Crystal	Case	Theory	Remark	Result
Cu₂O(100) surface bearing 5.6 bridging OH groups per nm², representing the native oxide of copper	reaction butanal → butanal* (bound by its C and its O, with one of the surface's OH pulled off it and onto the C), 1.43 nm² cell	r²SCAN+rVV10	-	dTS(C–O) of the bond formed in the reaction 1.82 Å; dTS(O–Cu) of the bond formed in the reaction 2.09 Å; lower limit of the transition-state imaginary frequency 172 cm⁻¹; zero-point energy difference between the transition state and the separated reactants 0.03 eV
bare amorphous Al₂O₃ substrate	reaction Ru(dmbd)(CO)3 → RuC9H10O3* (in which its C bonds to the surface's O; Ru(dmbd)(CO)3 = tricarbonyl(2,3-dimethylbutadiene)ruthenium), 1.11 nm² cell	r²SCAN+rVV10	one patch of a glass that a learned potential made	dTS(C–O) of the bond formed in the reaction 1.85 Å; lower limit of the transition-state imaginary frequency 89 cm⁻¹
HfO₂(1̄11) (monoclinic, hydroxylated, terminal OH 2.3/nm², bridging OH 2.3/nm²)	reaction Ru(tmm)(CO)3 → RuC7H6O3* (in which the surface's O-H bond parts; Ru(tmm)(CO)3 = tricarbonyl(trimethylenemethane)ruthenium), 1.31 nm² cell	r²SCAN+rVV10	-	dTS(C–O) of the bond formed in the reaction 1.97 Å; dTS(O–H) of the bond cleaved in the reaction 1.48 Å; lower limit of the transition-state imaginary frequency 209 cm⁻¹; zero-point energy difference between the transition state and the separated reactants 0.00 eV